Relaxed structures from a DFT study of an ordered alloy with Sn on 1 of 8 In sites in InP (F-43m); neutral In7SnP8 cell of symmetry F-43m, in shear on (111) along [11-2]

They can include metastable forms, forms that only their symmetry keeps from distorting, and reference structures, such as a clean host or a free molecule. Many lattices were held, and may come from another functional.

The crystal with its guest (In7SnP8), relaxed in RPBE with its shear strain held at 21% and its other strains free:
{"group": "Cm", "cell": {"a": 14.146, "b": 8.669, "c": 9.378, "beta": 131.02}, "sites": [["In", "2a", 0.0013, 0.5, 0.501], ["In", "2a", 0.494, 0.5, 0.4936], ["In", "2a", 0.498, 0, 0.9977], ["In", "4b", 0.2463, 0.2456, 0.9949], ["In", "4b", 0.2465, 0.2457, 0.4972], ["P", "2a", 0.3763, 0.5, 0.6208], ["P", "2a", 0.3763, 0.5, 0.1323], ["P", "2a", 0.3833, 0, 0.1341], ["P", "2a", 0.3833, 0, 0.6331], ["P", "4b", 0.1285, 0.2446, 0.1289], ["P", "4b", 0.1305, 0.248, 0.6308], ["Sn", "2a", 0.4837, 0.5, 0.9836]]}

The crystal with its guest (In7SnP8), relaxed in RPBE with its shear strain held at 24.5% and its other strains free:
{"group": "Cm", "cell": {"a": 14.054, "b": 8.693, "c": 9.503, "beta": 132.16}, "sites": [["In", "2a", 0.0015, 0.5, 0.5012], ["In", "2a", 0.4929, 0.5, 0.4927], ["In", "2a", 0.4973, 0, 0.997], ["In", "4b", 0.2455, 0.2453, 0.4962], ["In", "4b", 0.2455, 0.2452, 0.9943], ["P", "2a", 0.3766, 0.5, 0.6214], ["P", "2a", 0.3767, 0.5, 0.1324], ["P", "2a", 0.3848, 0, 0.6344], ["P", "2a", 0.3849, 0, 0.1357], ["P", "4b", 0.1291, 0.244, 0.1293], ["P", "4b", 0.1318, 0.2478, 0.6321], ["Sn", "2a", 0.4814, 0.5, 0.9814]]}

The crystal with its guest (In7SnP8), relaxed in RPBE with its shear strain held at 28% and its other strains free:
{"group": "Cm", "cell": {"a": 13.969, "b": 8.719, "c": 9.625, "beta": 133.32}, "sites": [["In", "2a", 0.0012, 0.5, 0.5011], ["In", "2a", 0.4917, 0.5, 0.4916], ["In", "2a", 0.4964, 0, 0.9962], ["In", "4b", 0.2443, 0.2448, 0.4952], ["In", "4b", 0.2446, 0.2447, 0.9934], ["P", "2a", 0.3769, 0.5, 0.6223], ["P", "2a", 0.377, 0.5, 0.132], ["P", "2a", 0.3863, 0, 0.6359], ["P", "2a", 0.3866, 0, 0.1374], ["P", "4b", 0.13, 0.2437, 0.1301], ["P", "4b", 0.1331, 0.2476, 0.6333], ["Sn", "2a", 0.4797, 0.5, 0.9797]]}

The crystal with its guest (In7SnP8), relaxed in RPBE with its shear strain held at 31.5% and its other strains free:
{"group": "Cm", "cell": {"a": 13.894, "b": 8.742, "c": 9.749, "beta": 134.48}, "sites": [["In", "2a", 0.0001, 0.5, 0.5002], ["In", "2a", 0.4908, 0.5, 0.4908], ["In", "2a", 0.495, 0, 0.9948], ["In", "4b", 0.243, 0.2445, 0.4941], ["In", "4b", 0.2433, 0.2444, 0.9922], ["P", "2a", 0.3775, 0.5, 0.6238], ["P", "2a", 0.3776, 0.5, 0.1314], ["P", "2a", 0.3878, 0, 0.6374], ["P", "2a", 0.3882, 0, 0.1387], ["P", "4b", 0.1314, 0.2437, 0.1313], ["P", "4b", 0.1344, 0.2477, 0.6345], ["Sn", "2a", 0.4788, 0.5, 0.9788]]}

The crystal with its guest (In7SnP8), relaxed in RPBE with its shear strain held at 35% and its other strains free:
{"group": "Cm", "cell": {"a": 13.808, "b": 8.758, "c": 9.668, "beta": 134.34}, "sites": [["In", "2a", 0, 0.5, 0.5097], ["In", "2a", 0.0001, 0.5, 0.0071], ["In", "2a", 0.0001, 0, 0.5021], ["In", "4b", 0.2488, 0.2555, 0.5071], ["In", "4b", 0.2513, 0.2446, 0.0098], ["P", "2a", 0.2475, 0.5, 0.8687], ["P", "2a", 0.2497, 0, 0.8605], ["P", "2a", 0.2502, 0.5, 0.3608], ["P", "2a", 0.2524, 0, 0.3737], ["P", "4b", 0.4999, 0.2559, 0.8668], ["P", "4b", 0.4999, 0.2482, 0.3644], ["Sn", "2a", 0, 0, 0.0212]]}

The crystal with its guest (In7SnP8), relaxed in RPBE with its shear strain held at 38.5% and its other strains free:
{"group": "Cm", "cell": {"a": 13.713, "b": 8.761, "c": 9.43, "beta": 133.15}, "sites": [["In", "2a", 0, 0, 0.5058], ["In", "2a", 0.0002, 0.5, 0.5096], ["In", "2a", 0.0003, 0.5, 0.01], ["In", "4b", 0.2487, 0.2546, 0.5092], ["In", "4b", 0.2515, 0.2451, 0.0118], ["P", "2a", 0.2485, 0.5, 0.8673], ["P", "2a", 0.2498, 0.5, 0.3599], ["P", "2a", 0.25, 0, 0.8597], ["P", "2a", 0.2512, 0, 0.3699], ["P", "4b", 0.4998, 0.2492, 0.3629], ["P", "4b", 0.4999, 0.2553, 0.8645], ["Sn", "2a", 0.5, 0.5, 0.0211]]}

The crystal with its guest (In7SnP8), relaxed in RPBE with its shear strain held at 42% and its other strains free:
{"group": "Cm", "cell": {"a": 13.632, "b": 8.752, "c": 9.199, "beta": 131.96}, "sites": [["In", "2a", 0, 0, 0.5098], ["In", "2a", 0.0004, 0.5, 0.5093], ["In", "2a", 0.0005, 0.5, 0.0127], ["In", "4b", 0.249, 0.2538, 0.5116], ["In", "4b", 0.2515, 0.2456, 0.0141], ["P", "2a", 0.249, 0.5, 0.8655], ["P", "2a", 0.2493, 0.5, 0.3585], ["P", "2a", 0.2503, 0, 0.8586], ["P", "2a", 0.2504, 0, 0.366], ["P", "4b", 0.4997, 0.2505, 0.3605], ["P", "4b", 0.4999, 0.2552, 0.8623], ["Sn", "2a", 0.4998, 0.5, 0.0227]]}

The crystal with its guest (In7SnP8), relaxed in RPBE with its shear strain held at 49% and its other strains free:
{"group": "Cm", "cell": {"a": 13.502, "b": 8.681, "c": 8.755, "beta": 129.55}, "sites": [["In", "2a", 0.0004, 0, 0.521], ["In", "2a", 0.0007, 0.5, 0.0181], ["In", "2a", 0.002, 0.5, 0.5086], ["In", "4b", 0.2503, 0.2459, 0.0201], ["In", "4b", 0.2504, 0.2517, 0.518], ["P", "2a", 0.2481, 0.5, 0.3531], ["P", "2a", 0.2482, 0.5, 0.8604], ["P", "2a", 0.2506, 0, 0.3568], ["P", "2a", 0.2516, 0, 0.8556], ["P", "4b", 0.4992, 0.2569, 0.8572], ["P", "4b", 0.5, 0.2542, 0.3528], ["Sn", "2a", 0.4987, 0.5, 0.0303]]}

The crystal with its guest (In7SnP8), relaxed in RPBE with its shear strain held at 47.25% and its other strains free:
{"group": "Cm", "cell": {"a": 13.525, "b": 8.716, "c": 8.862, "beta": 130.13}, "sites": [["In", "2a", 0.0003, 0, 0.5165], ["In", "2a", 0.0006, 0.5, 0.0165], ["In", "2a", 0.0014, 0.5, 0.5089], ["In", "4b", 0.2501, 0.2526, 0.5161], ["In", "4b", 0.2506, 0.2458, 0.0179], ["P", "2a", 0.2488, 0.5, 0.355], ["P", "2a", 0.2489, 0.5, 0.8624], ["P", "2a", 0.2502, 0, 0.3598], ["P", "2a", 0.2508, 0, 0.8562], ["P", "4b", 0.4995, 0.2561, 0.8592], ["P", "4b", 0.4999, 0.2525, 0.3552], ["Sn", "2a", 0.4991, 0.5, 0.0278]]}

The crystal with its guest (In7SnP8), relaxed in RPBE with its shear strain held at 45.5% and its other strains free:
{"group": "Cm", "cell": {"a": 13.557, "b": 8.73, "c": 8.971, "beta": 130.75}, "sites": [["In", "2a", 0.0003, 0.5, 0.0153], ["In", "2a", 0.0005, 0, 0.5141], ["In", "2a", 0.0009, 0.5, 0.5087], ["In", "4b", 0.2499, 0.2534, 0.5144], ["In", "4b", 0.2508, 0.2459, 0.0165], ["P", "2a", 0.2489, 0.5, 0.8634], ["P", "2a", 0.2491, 0.5, 0.3555], ["P", "2a", 0.2503, 0, 0.3623], ["P", "2a", 0.2505, 0, 0.8574], ["P", "4b", 0.4995, 0.2557, 0.8605], ["P", "4b", 0.4999, 0.2517, 0.357], ["Sn", "2a", 0.4995, 0.5, 0.0263]]}
